r2SCAN meta-GGA run on SrHN (I4mm) finished: formation energy per atom = -0.82 eV/atom
HSE06 hybrid DFT run on RuSrBa₂Se₆ (I4/m) (remark: doubtful: it includes the strain energy of another functional's geometry) finished: formation energy per atom = -1.28 eV/atom
TM run on GaHg₂CsSe₄ (I222) finished: formation energy per atom = -0.59 eV/atom
GGA-PBEsol run on YNiSb (F-43m) finished: formation energy per atom = -0.95 eV/atom